r²SCAN predicts that SrAuGa3 (space group I4mm) has a main component V_zz of the EFG tensor at Au of -9.20 ×10²¹ V/m² and an EFG asymmetry parameter η at the Au site of 0.00.
r²SCAN gives Ca3Al2Ge3O12 (space group Ia-3d) (at 600 K) a Λ_median of heat-carrying phonons of 39 nm, a median group velocity of heat-carrying phonons of 4.4 km s⁻¹ and a median lifetime of heat-carrying phonons of 9.4 ps.
r²SCAN gives Cu₂La₈Pt (space group C2/m, No. 12) a main component V_zz of the EFG tensor at Pt of 7.60 ×10²¹ V/m² and an EFG asymmetry parameter η at the Pt site of 0.57.
r2SCAN+rVV10 shifted to the HSE06 gap predicts that C₁₀H₁₆Cl₅Cu₃N₄Se₂ (space group C2/c, No. 15) has a direct absorption coefficient at 589 nm of 23 per μm.